Calculated properties

rev-vdW-DF2 with HSE06 band edges predicts that a Ti-for-Si substitution in zircon-type HfSiO4 (with the pure elements as reservoirs) (remark: not checked against measurements) has a formation energy with the Fermi level at midgap of 0.27 eV and a defect charge state q (EF at midgap) of 0.00 e. r²SCAN+rVV10 gives the band of the bend of SiH bonded to two C and Si (the higher in wavenumber of 2 such; one mode per cell) at the reacting site before the step C2H2(g) → C2H2* (at the two atoms of one dimer (bare Si and bare Si)) on otherwise H-covered 3C-SiC(001)-2×1 (1.5 nm² cell) (remark: less sure, as it couples to atoms that were held) a harm. freq. of 735 cm^-1 and a ν̃_harm with H replaced by ²H of 554 cm^-1. B2GP-PLYP-D3(BJ)//ωB97X-D3(BJ) predicts that vapor-phase Rh(CO)(N2) splitting into neutral Rh(CO) and N2 fragments (remark: not checked against measurements) has a dissociation energy at 0 K of 0.91 eV. r²SCAN+rVV10 with HSE06 band edges gives Ta on In's site in zinc-blende InAs (F-43m) (in the growth that favours it most, with chemical potentials relative to the elements of -0.95 eV for Ta and -0.35 eV for In) (remark: not checked against measurements) a formation energy (charge +2, Fermi level at VBM) of 1.55 eV, a formation energy (charge +1, Fermi level at VBM) of 1.93 eV and a formation energy with the Fermi level at midgap of 1.98 eV.